Simulation summary

When 2H-PbI2 is calculated with PBE+D3(BJ), the min. optical phonon freq. at Γ (imag. as negative) is 61.24 1/cm.
We ran PET-OMat-S (machine-learned potential) on Co2PtAl (I4/mmm) and found that its min. optical phonon freq. at Γ (imag. as negative) is 141.8 1/cm.
We ran GGA-PBEsol on In2GaAl2As5 (R3m) and found that its min. optical phonon freq. at Γ (imag. as negative) is 35.64 1/cm.
We ran SevenNet-0 (machine-learned potential) on PbSn3O8 (Cmmm) and found that its min. optical phonon freq. at Γ (imag. as negative) is 89.02 1/cm.
When MnNbO4 (I-4m2) is calculated with GGA-PBE, the min. optical phonon freq. at Γ (imag. as negative) is 109.3 1/cm.
We ran PET-OMAD-S (machine-learned potential) on TiPtSiGe (Pmc21) (remark: doubtful: it relaxed to a cell whose proportions differ from the given one's by over 8%) and found that its min. optical phonon freq. at Γ (imag. as negative) is 93.48 1/cm.
We ran PET-OMat-S (machine-learned potential) on Li6AgZn (R-3m) and found that its min. optical phonon freq. at Γ (imag. as negative) is 64.14 1/cm.
We ran GGA-PBE on Pt2CuAl6 (I4/mmm) and found that its min. optical phonon freq. at Γ (imag. as negative) is 85.21 1/cm.